DFT results

alpha-quartz SiO$_{2}$, complex of a native O interstitial and an As-for-Si substitution, charge state -1 / r²SCAN (remark: such values missed their lab check) / initial-state chemical shift of the oxygen 1s binding energy for one atom 3.1 Å from the centre of the defect, referenced to the perfect lattice -2.08 eV / initial-state chemical shift of the oxygen 1s binding energy for one atom 3.2 Å from the centre of the defect, referenced to the perfect lattice -1.51 eV / initial-state chemical shift of the oxygen 1s binding energy for one atom 3.3 Å from the centre of the defect, referenced to the perfect lattice -1.38 eV / initial-state chemical shift of the oxygen 1s binding energy for one atom 3.4 Å from the centre of the defect, referenced to the perfect lattice -0.77 eV / initial-state chemical shift of the oxygen 1s binding energy for one atom 3.9 Å from the centre of the defect, referenced to the perfect lattice -0.91 eV / initial-state chemical shift of the oxygen 1s binding energy for one atom 5.3 Å from the centre of the defect, referenced to the perfect lattice -1.12 eV